Computed values

SiHCl2 adsorbed on Si-terminated PtSi(011) (axes b < a < c) precovered with 4.4 PF3 per nm², 1.58 nm² cell; rev-vdW-DF2 (remark: the surface itself rearranges; the layer rearranges into a higher form than its reference, and a lower one may exist; an adsorbed state may be short-lived; the layer has a lower arrangement that the search missed; the search may have missed a lower arrangement of the layer); shortest bond from adsorbate Si to surface Si: 2.35 Å; longest Cl-Si bond length within the adsorbate: 2.08 Å; Si-H bond length within the adsorbate: 1.48 Å
SiH$_3$SiH$_2$SiH$_2$* on Si-terminated NiSi$_2$(111) precovered by CO* at 7.8 nm⁻², A = 1.15 nm²; rev-vdW-DF2 (remark: an adsorbed state may be short-lived; the layer has a lower arrangement that the search missed; the layer is metastable); shortest bond from adsorbate Si to surface Si: 2.36 Å; longest Si-H bond length within the adsorbate: 1.50 Å; Si-Si bond length within the adsorbate: 2.35 Å